First-principles data

3R-MoS2 in R3m, sheet, 3 layers by optB88-vdW (remark: doubtful) -> electron affinity χ 4.6 eV; vs measured: MoS2 (P63/mmc): electron affinity = 4 eV
rhombohedral GaAlSb2(11-20) surface in R3m, no. 160, d_slab = 6.5 Å by HSEsol -> electron affinity χ 4.8 eV
trigonal In2SeS in P3m1, no. 156, two-dimensional (2D) nanosheet, 3-layer by PBE+D3(BJ) (remark: doubtful) -> electron affinity χ 4.8 eV
orthorhombic GaAl4As5(100) surface in Imm2, no. 44, d_slab = 6.1 Å by HSE06@PBE -> electron affinity χ 4.8 eV
WMoTe4 in C2/m, sheet, 1 layer by rev-vdW-DF2 -> electron affinity χ 3.9 eV
In2Ga3P5 in R3m, (11-20) surface, 4.0 Å film by GGA-PBEsol -> electron affinity χ 3.8 eV
hexagonal RbTiPBr2(11-20) surface in P-6m2, no. 187, d_slab = 6.3 Å by r²SCAN -> electron affinity χ 3.2 eV
thortveitite-type magnesium pyroarsenate(110) surface, d_slab = 15.3 Å by HSE06@PBE -> electron affinity χ 3.6 eV
rhombohedral MgZnSe2(11-20) surface in R3m, no. 160, d_slab = 6.1 Å by PBE0@PBE -> electron affinity χ 2.9 eV
rhombohedral gallium(II) sulfide in R-3m, no. 166, two-dimensional (2D) nanosheet, 2-layer by HSE06@PBE -> electron affinity χ 3.5 eV
monoclinic NbSeSBr2 in C2/m, no. 12, two-dimensional (2D) nanosheet, thickness 1 layer by r²SCAN+D3(BJ) -> electron affinity χ 4.3 eV
4H-Ge in P63/mmc, (10-10) surface, 3.5 Å film, hydrogen-capped by HSE06 -> electron affinity χ 2.8 eV
rhombohedral InBP2(11-20) surface in R3m, no. 160, d_slab = 5.4 Å by r²SCAN -> electron affinity χ 4.1 eV
rock salt lead(II) selenide(001) surface in Fm-3m, no. 225, d_slab = 15.4 Å by GGA-PBEsol -> electron affinity χ 3.9 eV; vs measured: PbSe (Fm-3m): electron affinity = 4.2 eV
scheelite-type strontium molybdate(001) surface, d_slab = 12.2 Å by LDA -> electron affinity χ 3.7 eV
trigonal potassium hexafluoroplatinate(IV) in P-3m1, no. 164, (10-10) slab, d_slab = 15.3 Å by GGA-PBE -> electron affinity χ 3.4 eV